Calculated properties

wurtzite AlN in P6_3mc, Ni-on-Al substitution (Ni_Al), defect charge -1, spin moment 2 μB, concentration 1·10²⁰ cm⁻³, RTA solution at T = 300 K, neglecting scattering by free electrons and holes; HSE06 (partly with r2SCAN force constants) + T-matrix and Boltzmann transport (remark: the same calculation in r2SCAN missed its lab check on dopants that give free carriers; the defect's scattering is probably a little low; leaves out scattering by the defect's spin or reorientation; from a small supercell, whose images affect the defect strongly; the force constants are rough); frequency below which phonons contribute 50% of κL: 6.4 THz; phonon mean free path (MFP) at which cumulative κ reaches 50% of the total: 58 nm
defect complex of Cu_Ga and H near the interface of amorphous SiO2 on amorphous InGaZnO4, 2.8 Å deep in a-InGaZnO4, measured from interface 1; HISS (remark: one site in one model; the glass itself may hold the carrier; involves a charge at which the stack's own anions bond to each other; a broken-symmetry spin state; not checked against measurements); +3/+2 trap level above the valence band edge of amorphous InGaZnO4: 0.40 eV